{"formula": "ScTiGe4", "sg": "Amm2", "case": "(010) surface, 9.3 Å film", "xc": "MACE-MPA-0 (machine-learned potential)", "remark": "doubtful: the cell's symmetry or starting geometry may have kept it from a lower structure", "E_surf [J/m^2]": 1.43}
{"formula": "Sn2SSe3", "sg": "Cm", "xc": "rVV10", "enthalpy of formation [eV/atom]": -0.34}
{"formula": "TaW3SSe7", "sg": "Cm", "case": "tellurium incorporated on the selenium sublattice (Te_Se) (site 4 of 7), doped with 7.14% tellurium", "xc": "optB88-vdW", "remark": "doubtful: the cells may differ in a second way, such as a distortion that only some of them made, so their differences needn't come from the stated change", "DOS within ~0.4 eV of EF [states/eV per atom]": 0.244}
{"formula": "Sn2BiSbSe6", "sg": "R3", "xc": "r2SCAN+D3(BJ)", "crystallographic density Dx [g/cm³]": 5.998, "average nearest-neighbor distance ⟨dNN⟩ [Å]": 2.631, "unit cell dimension a [Å]": 6.984, "unit-cell parameter c [Å]": 20.49, "average bond length from Bi to its 6 closest atoms [Å]": 2.986, "average bond length from Sb to its 6 closest atoms [Å]": 2.927}
{"formula": "In2Al5GaTe3SeS4", "sg": "Cm", "xc": "LDA", "remark": "doubtful", "electron effective mass [m0]": 0.25}
{"formula": "FeCoPt6Cu8", "sg": "P-1", "xc": "HSE06", "remark": "doubtful: it includes the strain energy of another functional's geometry", "enthalpy of formation [eV/atom]": -0.23}
{"formula": "Sr2Ni2SnSi3", "sg": "Cm", "xc": "SevenNet-0 (machine-learned potential)", "enthalpy of formation [eV/atom]": -0.52}
{"formula": "Co5NiS8", "sg": "I-4m2", "case": "neutral Co vacancy (6-fold site), 28-atom cell, from the pure elements", "xc": "HSE06", "remark": "doubtful: it includes the strain energy of another functional's geometry", "formation energy E_f [eV]": 2.70}